Calculated properties

According to DFT-r2SCAN, hcp Y (under 8 GPa pressure) has an average DOS within approximately ±0.2 eV of the Fermi level of 1.740 states/eV per atom and an average Fermi velocity of 2.887 10⁵ m/s.
At the DFT-PBEsol level, FeF2 in P42/mnm shows an average DOS within approximately ±0.2 eV of the Fermi level of 0.482 states/eV per atom, an electron spin polarization in an energy window around EF of -100 % and a largest atomic spin magnetic moment of 3.585 μB. As measured, FeF2 (P42/mnm) has an ordered moment of 4 μB (for Fe, 23 K).
At the PBE+D3 level, CdS in No. 187 (remark: doubtful) shows an average DOS within approximately ±0.2 eV of the Fermi level of 0.140 states/eV per atom.
According to DFT-r2SCAN, Co4HfZrSi4 in No. 65 has an average DOS within approximately ±0.2 eV of the Fermi level of 0.446 states/eV per atom.
According to DFT-PBEsol, D022 VNi3 in I4/mmm has an average DOS within approximately ±0.2 eV of the Fermi level of 0.659 states/eV per atom and an average Fermi velocity of 2.743 10⁵ m/s.
According to revPBE, HfNbAs4 in No. 8 has an average DOS within approximately ±0.2 eV of the Fermi level of 0.359 states/eV per atom.
At the LAK level, PtTa4C4Sn in No. 156 (under 3 GPa pressure) shows an average DOS within approximately ±0.2 eV of the Fermi level of 0.550 states/eV per atom.
At the DFT-PBE level, NiPdGeSi in Pmn21 shows an average DOS within approximately ±0.2 eV of the Fermi level of 0.297 states/eV per atom.
According to rev-vdW-DF2, CdPbTeSe in No. 187 has an average DOS within approximately ±0.2 eV of the Fermi level of 0.062 states/eV per atom.
According to DFT-PBE, ZrNb5 in No. 10 (+1.5% strain along [010], no Poisson relaxation) has an average DOS within approximately ±0.2 eV of the Fermi level of 1.531 states/eV per atom, a strain energy Es of 1.751 meV per atom and a uniaxial stress σ (positive in tension) of 2.634 GPa.
At the DFT-PBEsol level, CuSnF6 in R-3 (-2% uniaxial strain along [0001]) shows an average DOS within approximately ±0.2 eV of the Fermi level of 0.504 states/eV per atom, an electron spin polarization in an energy window around EF of -100 %, a largest atomic spin magnetic moment of 0.769 μB, a strain energy Es of 0.505 meV per atom and a uniaxial stress σ (positive in tension) of -1.013 GPa.
At the rSCAN level, ZrTa3Si4 in No. 25 shows an average DOS within approximately ±0.2 eV of the Fermi level of 0.395 states/eV per atom.
According to WC, Ni4SiGe3 in Pm (+1.2% shear strain between [001] and [100]) has an average DOS within approximately ±0.2 eV of the Fermi level of 0.284 states/eV per atom.
According to SCAN, cubic EuTiO3 (under 12 GPa pressure) (remark: doubtful) has an average DOS within approximately ±0.2 eV of the Fermi level of 0.539 states/eV per atom and an electron spin polarization in an energy window around EF of 72.84 %.
At the DFT-PBEsol level, In2O in No. 224 (under 2 GPa pressure) shows an average DOS within approximately ±0.2 eV of the Fermi level of 0.489 states/eV per atom.
According to DFT-PBEsol, TaW2MoN4 in No. 164 (-2.4% biaxial strain parallel to (0001), zero out-of-plane strain) has an average DOS within approximately ±0.2 eV of the Fermi level of 0.392 states/eV per atom, a strain energy Es of 34.59 meV per atom and a mean biaxial stress (tension positive) of -23.91 GPa.